| formula | symmetry | case | method | remark | result |
|---|---|---|---|---|---|
| hexagonal CaSb | P6_3/mmc | biaxially strained by +4.5% in the (0001) plane | HSE06 | - | calculated electronic band gap 0.0 eV |
| monoclinic C10H10Br4 | P2_1/c | - | r²SCAN+D3(BJ) | - | minimum optical phonon frequency ω_min at the Γ point (imaginary modes negative) 27.89 cm⁻¹ |
| HfCuCd | P-62m | - | r²SCAN | - | ρ 11.16 g/cm3; mean distance to the closest neighbouring atom 2.682 Å; a 7.184 Å; c-axis lattice parameter 3.538 Å; mean distance d_avg of the 12 nearest atoms from the Cd site 2.957 Å |
| monoclinic ScCuS2O8 | C2/m | - | PBEsol | - | E_f -1.8 eV/atom |
| K2MgZrSe3S | P1 | - | PET-OMat-S (machine-learned potential) | - | modulus of rigidity (Hill average) 22.89 GPa; VRH Young's modulus 57.37 GPa; maximum zone-centre vibrational frequency of the computational cell 282.7 cm⁻¹; total-energy difference E − E(ordered Pm) 4.037 meV/atom; ν_VRH 0.253; longitudinal sound velocity vl (polycrystalline) 4.330 km s⁻¹ |
| monoclinic Y3Cd4Al2 | C2/m | - | r²SCAN+SOC | doubtful: it includes the strain energy of another functional's geometry | E_f -0.4 eV/atom |
| tetragonal KAu2PO4 | I-42m | - | MVS | doubtful: the gap is so narrow that the bands may be crossed or inverted | calculated lowest direct band-gap energy E_dir 1.118 eV |
| rhombohedral HgCd3S3Te | R3m | using the HgZn3S3Te cell parameters | HSE06 | - | calculated electronic band gap 0.3 eV |